DFT results

Within derived from AMSET without the carriers' screening of phonons (r2SCAN's bands fitted to HSE06's, with spin-orbit coupling), and from the phonons' Boltzmann equation (r2SCAN+rVV10), Al₂Te₂Se (Imm2) is found to have a ZT_max (n-type, T = 600 K, κ_ph scaled from 300 K) of 0.342. Si₂BP (I4̄2d) was studied in derived from AMSET without the carriers' screening of phonons (r2SCAN's bands fitted to HSE06's, with spin-orbit coupling), and from the phonons' Boltzmann equation (r2SCAN), where its ZT_max (n-type, T = 600 K, κ_ph scaled from 300 K) equals 0.0336. sulvanite-type Cu3VTe4 (P-43m) was studied in derived from AMSET without the carriers' screening of phonons (r2SCAN's bands fitted to HSE06's, with spin-orbit coupling), and from the phonons' Boltzmann equation (r2SCAN+rVV10), where its ZT_max (n-type, T = 600 K, κ_ph scaled from 300 K) equals 0.73. SiTeS (P1̄) (temperature: 600, bands: hse06, carriers: electrons, doping: 19) was studied in derived from AMSET without the carriers' screening of phonons (r2SCAN's bands fitted to HSE06's, with spin-orbit coupling), and from the phonons' Boltzmann equation (r2SCAN+rVV10), where its ZT_max (n-type, T = 600 K, κ_ph scaled from 300 K) equals 0.425.